hybrid DFT (HSE06) predicts that TiVO3 in #148 has an average linear thermal expansion coefficient at 300 K (HSE06, full QHA) of 6.6 ×10⁻⁶ K⁻¹ and a fraction of the positive contribution to thermal expansion canceled by modes with negative Grüneisen parameters at 300 K (HSE06) of 0.00 %.
fully quasi-harmonic phonons in HSE06 (with r²SCAN's k-mesh correction) predicts that La3Ge6N11 in #100 has an average linear thermal expansion coefficient at 300 K (HSE06, full QHA) of 4.4 ×10⁻⁶ K⁻¹.
hybrid DFT (HSE06) gives MnGeO4 in #65 an average linear thermal expansion coefficient at 300 K (HSE06, full QHA) of 5.3 ×10⁻⁶ K⁻¹ and a fraction of the positive contribution to thermal expansion canceled by modes with negative Grüneisen parameters at 300 K (HSE06) of 0.00 %.
fully quasi-harmonic phonons in HSE06 (with r²SCAN's k-mesh correction) predicts that LaSi3N5 in #19 has an average linear thermal expansion coefficient at 300 K (HSE06, full QHA) of 3.9 ×10⁻⁶ K⁻¹.